First-principles data

## a-InGaZnO4 (cooling rate 270 K/ps), O atom (neighbours Ga at 1.80 Å (which has 4 O), Ga at 1.91 Å (5 O), In at 2.18 Å (5 O); 1.93 Å from the defect) at an O vacancy (charge +2; the missing O was bonded to 1 In, 2 Ga and 1 Zn; nearest metals Ga at 2.1 Å, In at 2.2 Å, Ga at 2.3 Å, Zn at 2.4 Å and Ga at 3.6 Å)
LAK on r2SCAN geometries results
remark: such values missed their lab check; a learned potential made the glass
C_Q(¹⁷O): 5.63 MHz
ηQ: 0.11